Simulation summary

crystal  space group  functional  density [g/cm³]  energy above competing phases [meV/atom]  cohesive energy [eV/atom]
rubidium sodium niobium oxide RbNa2NbO4  No. 121  r²SCAN  3.57  20  4.98